With rev-vdW-DF2, we obtain for a single O atom bound to the Si-terminated tetragonal WSi<sub>2</sub>(112) slab already carrying 9.6 F adatoms per nm² (simulation cell of 1.24 nm² in the surface plane) (remark: this method missed its lab check on clean surfaces; the surface itself rearranges; may include a further rebuilding of the surface) a formation energy (against H2O(g) and H2(g)) of -1.35 eV and a change in adsorption energy from the clean surface (positive if weaker) of -0.40 eV.
With r2SCAN+rVV10, we obtain for monoclinic Hf<sub>0.5</sub>Zr<sub>0.5</sub>O<sub>2</sub> (P21/c) alloyed with Al and Mo at 12.5% and 6.25% of the metal sites, respectively (fully relaxed Hf<sub>13</sub>Zr<sub>13</sub>Al<sub>4</sub>Mo<sub>2</sub>O<sub>64</sub> supercell, one special quasi-random structure) a monoclinic angle of 98.5 degrees and a volume per cation site of 33.94 Å³.
With HSE06 (partly with r2SCAN force constants) + T-matrix and Boltzmann transport, we obtain for substitutional tungsten in cubic diamond (carbon) (W relaxes away from the ideal site, net defect charge +2, phonon scattering by carriers not included) (remark: the same calculation in r2SCAN missed its lab check on dopants that give free carriers; rough, as it's largely extrapolated to long waves; from a small supercell, whose images affect the defect strongly) a lattice thermal conductivity at 300 K (1e21 defects/cm³) of 80.0 W/(m K).
Calculations on the ligand transfer F* + BFCl2 → Cl* + BF2Cl, which hands Cl to a top Zn atom (originally bonded to 4 F and 1 O) on F-terminated wurtzite ZnO(10-10) with 11.9 F/nm² (lateral cell area of 1.34 nm²) with r2SCAN+rVV10 (remark: not checked against measurements; the surface is metastable, as it has a lower form) yield an adsorption energy before reaction (negative if bound) of -1.18 eV, a reaction energy (from the separated reactants to the separated products) of -1.17 eV, a reaction energy (from the separated reactants to the adsorbed products, before desorption) of -2.25 eV and a desorption energy of the gaseous product of 1.08 eV.
With optB88-vdW on rev-vdW-DF2 geometries, we obtain for an ordered monolayer of the carboxylic acid C9H18O2 (R-COOH → RCOO* + ½ H2, R = octyl) on pristine Ru(10-10) (areal density 3.49 nm⁻², 2-molecule supercell) (remark: this kind of calculation missed its lab check; such changes were mostly too negative; noisy by about 0.05 eV) a change in work function on coating of -1.19 eV.
With DD-PBE0 on HSE06 geometries, we obtain for the oxygen-zirconium pair (O<sub>i</sub>–Zr<sub>In</sub>) in cubic indium(III) oxide (charge 0, spin 1/2, on the In site with 6 O at a mean 2.19 Å, about C1 symmetry, nucleus: In with 6 O at 2.10 to 2.23 Å, 2.1 Å from the atom with the most spin) (remark: this charge is never the stable one) a quadrupole coupling eQVzz/h of ¹¹⁵In of 188 MHz and a net spin on the atom (in its Voronoi cell) of -0.006 electrons.
With r2SCAN-D4//ωB97X-D3(BJ), we obtain for WBr5 + SiHCl → W(SiHBrCl)Br4 (insertion, gas phase) (remark: the same calculation in ωB97M-V missed its lab check on transition metals' reaction enthalpies; strong spin-orbit coupling is left out; the bond is only partly broken in the product) a reaction enthalpy at 298 K of -225.6 kJ/mol.
With HSE06 on r2SCAN geometries, we obtain for an O atom (bonded to 1 In and 3 Zn at 1.94 to 2.17 Å) in In-Ga-Zn oxide (amorphous, 1:3:2 metal atomic ratio) (no defects, quench #8) (remark: such values missed their lab check; a learned potential made the glass) a quadrupole coupling C_Q of ¹⁷O of -2.82 MHz.
With HSE06 ΔSCF, we obtain for an O atom (bonded to 1 Al at 1.77 Å and 2 Hf at 2.03 to 2.17 Å; 0.2 Å into the amorphous Al2O3 from the interface) in a stack of a-HfO<sub>2</sub> on a-Al<sub>2</sub>O<sub>3</sub> (remark: atoms' shifts narrowly missed their lab check; one small model of the interface) a core-level O 1s binding-energy shift (relative to the mean line inside the amorphous Al2O3) of -0.65 eV.
Calculations on an O atom (bonded to 1 In, 1 Ga and 1 Zn; 3.33 Å from the defect) at interstitial H (charge -1; as H on metal; nearest metals In at 1.8 Å, Zn at 2.5 Å, Ga at 2.9 Å, In at 3.1 Å and Ga at 3.1 Å) in non-crystalline InGaZnO<sub>4</sub> formed by cooling at 3 kelvin per picosecond with r²SCAN (remark: such values missed their lab check; a learned potential made the glass; usually not the lowest form at this charge; includes a lasting rearrangement of the glass) yield a quadrupole coupling C_Q of ¹⁷O of 5.12 MHz and a field-gradient asymmetry η of 0.84.
With LAK with a full core hole on r2SCAN geometries, we obtain for the O atom (of those within 4 Å) whose 1s level changes most at an O vacancy (charge +2) in In-Ga-Zn oxide (amorphous, 10:1:1 metal atomic ratio) (remark: such values missed their lab check; a learned potential made the glass; some sites aren't minima in HSE06; some sites include a lasting rearrangement of the glass) a shift of the centroid of the O K-edge absorption (relative to the same atom without the defect, mean over 33 sites) of -0.14 eV, a shift of the centroid of the O K-edge absorption (relative to the same atom without the defect, lowest of 33 sites) of -0.89 eV, a shift of the centroid of the O K-edge absorption (relative to the same atom without the defect, highest of 33 sites) of 0.72 eV, a scatter (1σ) of the shift of the centroid of the O K-edge absorption (over 33 sites) of 0.30 eV, a shift of the centroid of the O K-edge absorption (relative to the same atom without the defect, mean over the 3 sites where it's bonded to 2 In, 1 Ga and 1 Zn) of -0.39 eV and a shift of the centroid of the O K-edge absorption (relative to the same atom without the defect, mean over the 6 sites where it's bonded to 3 In) of 0.06 eV.
Calculations on the aqueous cleavage of the Ge-Ge bond of Ge(OH)<sub>3</sub>-GeH<sub>3</sub> (a cluster model of germanium) by acid hydrolysis with H<sub>3</sub>O⁺ (3 additional explicit water molecules, 1 M etchant, associative mechanism) with ωB97M-V/SMD//B3LYP-D4 (remark: this method missed its lab check; probably too high, as the hydronium must stay beside the bond; ωB97M-V's barriers for Ge and SiGe are far above those from measured etch rates) yield a Gibbs energy barrier at 25 °C (largest rise from the reactants or any minimum reached first) of 208.1 kJ/mol, a log10 of the Eyring rate per bond in s⁻¹ (25 °C, 1 mol/L of etchant) of -23.7 and a log10 of the second-order Eyring rate constant per bond in L mol⁻¹ s⁻¹ (25 °C, dilute limit) of -23.7.